When SrLi2Au2Al2 in R-3m is calculated with WC, the calculated band-gap energy is 0.00 eV.
We ran HSE on ScGaBr6 in Fm-3m and found that its a is 10.35 Å, its crystal density is 3.559 g cm⁻³ and its average nearest-neighbor distance is 2.547 Å.
When tetragonal Sn₃SeTe₂ in I4/mmm (under 3 GPa) is calculated with HSE, the calculated band-gap energy is 0.00 eV.
Experimentally, Bi (phase not stated) has a band gap of 0.8 eV (monolayer, planar honeycomb bonded to SiC(0001), topologically nontrivial gap). We ran PBEsol+D3(BJ) on bismuth-IV (-3% uniaxial deformation along [010], cell otherwise fixed) and found that its calculated band-gap energy is 0.00 eV.
When hexagonal zirconium manganese gallium silicide (ZrMn₆GaSi₅) in P6̄m2 is calculated with HSE (remark: doubtful), the volume is 15.3 Å³ per atom.
We ran MGGAC on triclinic yttrium copper selenide (Y₃CuSe₆) in P1̄ (remark: doubtful: the gap is so narrow that the bands may be crossed or inverted) and found that its calculated smallest direct gap is 0.285 eV.
We ran PET-OMAD-S (machine-learned potential) on InAlPAs in Pmm2 (at 1.5 GPa) and found that its volume is 23.5 Å³ per atom.
When tetragonal rubidium manganese bromide (Rb₂MnBr₄) in I4/mmm is calculated with r2SCAN+rVV10 (remark: not the ground state), the net magnetization is 0.71 μB per atom.
When rhombohedral barium indium nitride (Ba₈InN₄) in R3̄m is calculated with PET-OMat-S (machine-learned potential), the frequency of the lowest Γ-point optical mode (negative values denote imaginary frequencies) is 32.11 1/cm.
We ran TPSS on Ga6AlN2As5 in Cm (remark: doubtful: it includes the strain energy of another functional's geometry) and found that its formation enthalpy is -0.25 eV/atom.
We ran r²SCAN on trigonal magnesium mercury cadmium telluride (Mg₂HgCdTe₄) in P3m1 and found that its volume is 34.6 Å³ per atom.
When monoclinic niobium tin sulfide (NbSn₂S₆) in C2/m (with the lattice vectors of VSn₂S₆) is calculated with DFT-LDA, the electronic DOS in a window of about ±0.2 eV centered on the Fermi energy is 0.236 states/eV per atom.
We ran r²SCAN on Mg3Al2S6 in R3 and found that its B_0 is 44 GPa.
When SbAs3Se6 in P21/m (+1.6% uniaxial strain along [100], other dimensions held) is calculated with rev-vdW-DF2, the calculated band-gap energy is 0.50 eV.
We ran GGA-PBEsol on cubic tantalum gallium fluoride (TaGaF₃) in Pm3̄m and found that its highest Gamma-point phonon wavenumber of the calculated cell is 411.8 1/cm.
When monoclinic MnVCl₄I₂ in C2/m is calculated with rVV10 (remark: without LO-TO splitting), the highest optical phonon frequency at Γ is 328 1/cm.
We ran r²SCAN on cubic magnesium lanthanum oxide (MgLa₃O) in Pm3̄m and found that its a is 5.123 Å, its crystal density is 5.645 g cm⁻³, its average nearest-neighbor distance is 2.774 Å, its shortest Mg nearest-neighbour distance is 3.622 Å and its maximum first-shell Mg–neighbour separation r_max is 3.622 Å.
We ran r²SCAN on trigonal intermetallic BaYCu₂Sn₂ in P3̄m1 and found that its volume is 25.5 Å³ per atom.
We ran PET-OMAD-S (machine-learned potential) on CuAlSiTe4 in I-4 (-3% biaxial strain in the (001) plane) and found that its E_strained − E_unstrained is 6.618 meV per atom and its ⟨σ_∥⟩ (tension positive) is -1.286 GPa.
When Fe3CoN4 in P-43m (+1.5% biaxial strain in the (001) plane, other dimensions held) is calculated with LAK, the electronic DOS in a window of about ±0.2 eV centered on the Fermi energy is 0.390 states/eV per atom.
We ran PET-OMat-S (machine-learned potential) on tetragonal ordered AlP₀.₅Sb₀.₅ in I4̄2d (uniaxial strain ε = -1.6% along [100]) and found that its E_strained − E_unstrained is 1.299 meV per atom and its uniaxial stress (tension positive) is -1.034 GPa.
When trigonal intermetallic Ni₂Ag₂In₅Bi in P3m1 is calculated with DFT-LDA, the electronic DOS in a window of about ±0.2 eV centered on the Fermi energy is 0.478 states/eV per atom.
We ran PET-OMat-S (machine-learned potential) on tetragonal niobium tungsten germanide (NbWGe) in P4/nmm and found that its formation enthalpy is -0.13 eV/atom.
We ran HSE on Sr2Pd4ZnGe3 in P-4m2 (remark: without LO-TO splitting) and found that its highest optical phonon frequency at Γ is 194 1/cm.